First-principles data

* Bi3SbS4F4 [Pm]: HSE06+D3(BJ) (remark: doubtful: the cell and its end members may not have kept one structure) energy relative to the composition-weighted average of BiSF and SbSF in their Pnma forms 1.446 meV atom⁻¹